Calculated properties

compound, space group, method, E_f [eV per atom]
Rb2SnH5F, I4mm, DFT-LDA, -0.62
C16H4F6P2O2, P-1, rVV10, -0.44